DFT results

| Crystal | Case | Theory | Smallest interatomic distance between non-bonded adsorbate O and surface Si atoms [angstrom] | Largest change in O-H bond length on adsorption [angstrom] |
|---|---|---|---|---|
| H$_2$O/α-cristobalite SiO$_2$(101) with 4.9 F nm⁻² | adsorbed without dissociation, 0.61/nm² | r2SCAN+rVV10 | 3.16 | 0.002 |